{"compound": "ZrTiC2", "space_group": "P4/mmm", "method": "SCAN", "remark": "doubtful: it includes the strain energy of another functional's geometry", "energy relative to the composition-weighted average of ZrC and TiC in their Fm3̄m forms [meV/atom]": 105.0}